Calculations on a Zn atom (bonded to 4 O; 1.61 Å from the defect) at an O vacancy (charge +2; the missing O was bonded to 1 In, 1 Ga and 2 Zn; nearest metals Zn at 1.6 Å, In at 2.3 Å, Zn at 2.3 Å, Ga at 2.7 Å and In at 3.4 Å) in a-InGaZnO4 (cooling rate 270 K/ps) with r2SCAN meta-GGA (remark: such values missed their lab check; a learned potential made the glass) yield a ⁶⁷Zn quadrupolar coupling constant C_Q of 20.1 MHz and an asymmetry ηQ of the quadrupole coupling tensor of 0.14.